First-principles data

PBEsol+D3(BJ) gives a (010)-oriented surface of ordered BeHg0.5Zn0.5Se2 [Cm] (slab thickness = 7.7 Å) an E_vac − E_CBM of 3.90 eV.
HSE predicts that a (010)-oriented surface of imiterite (HgAg2S2) [P21/c] (slab thickness = 11.8 Å) has an E_vac − E_CBM of 4.33 eV.
GGA-PBEsol predicts that the (110) surface of Ba2Nb2O7 [C2/m] (18.6 Å film) has an E_vac − E_CBM of 2.05 eV.
r2SCAN+D3(BJ) predicts that a (001)-oriented surface of BeRbF3 [P212121] (slab thickness = 18.8 Å) has an E_vac − E_CBM of 0.34 eV.
HSE gives the (100) surface of Zn5S3Se2 [Imm2] (3.9 Å film) an E_vac − E_CBM of 2.87 eV.
r2SCAN+rVV10 gives a freestanding sheet of ZrS2I2 an E_vac − E_CBM of 4.57 eV.
GGA-PBEsol gives a freestanding sheet of silicon ditelluride (SiTe2) [P21/c] (1-layer) an E_vac − E_CBM of 3.69 eV.
SCAN gives a freestanding sheet of ordered MoSe0.5S1.5 (remark: doubtful) an E_vac − E_CBM of 4.50 eV.